First-principles data

Calculations on NbMn4Cd (F-43m) with HSE yield an atomic volume of 17.8 Å³/atom. Calculations on ZnCdMg₂O₄ (R-3m) with DFT-LDA yield a bulk elastic modulus of 179 GPa.